Calculations on monoclinic Si$_{2}$GeO$_{6}$ [C2, #5] (+3% equibiaxial strain in (001), other strain components zero) with DFT-PBE yield an energy relative to the unstrained cell of 5.749 meV/atom and a mean in-plane stress, positive in tension of 2.264 GPa. Calculations on PtNiGeSi [Pm] (-2% biaxial strain in the (100) plane) with PET-OMat-S (machine-learned potential) yield an energy relative to the unstrained cell of 6.535 meV/atom and a mean in-plane stress, positive in tension of -3.714 GPa. With Tersoff (force field), we obtain for SiGe [Cm] (-1.6% biaxial strain in the (001) plane) an energy relative to the unstrained cell of 6.980 meV/atom and a mean in-plane stress, positive in tension of -3.354 GPa. Calculations on rhombohedral Li$_{2}$GeTeO$_{6}$ [R3, #146] ((11-20) in-plane biaxial strain of -0.5%) with PET-OMat-S (machine-learned potential) yield an energy relative to the unstrained cell of 0.455 meV/atom and a mean in-plane stress, positive in tension of -1.573 GPa. With SevenNet-l3i5 (machine-learned potential), we obtain for Ca2SnTeO6 [C2/m] (+1.5% biaxial strain in the (001) plane, other dimensions held) an energy relative to the unstrained cell of 5.379 meV/atom and a mean in-plane stress, positive in tension of 4.062 GPa. Calculations on orthorhombic Pd-Au compound PdAu$_{7}$ [Cmmm, #65] (-1% uniaxial strain parallel to [100]) with WC (remark: doubtful) yield an energy relative to the unstrained cell of 0.230 meV/atom. With PBE+D3(BJ), we obtain for t-tellurium (-0.75% uniaxial strain parallel to [11-20]) an energy relative to the unstrained cell of 0.196 meV/atom and a uniaxial stress, positive in tension of -0.264 GPa. With PET-OMat-S (machine-learned potential), we obtain for orthorhombic Hf$_{2}$WTiO$_{8}$ (hafnium tungsten titanium oxide) [Cmm2, #35] (-3.6% uniaxial strain parallel to [001]) an energy relative to the unstrained cell of 15.24 meV/atom and a uniaxial stress, positive in tension of -11.07 GPa.